amorphous InGaZnO4 (cooled at 3 K/ps), O atom (bonded to 1 Ga and 3 Zn at 1.88 to 2.09 Å), defect-free, quenched sample 8 by HSE06 on r2SCAN geometries (remark: such values missed their lab check; a learned potential made the glass) → ¹⁷O NMR quadrupolar coupling parameter C_Q 2.06 MHz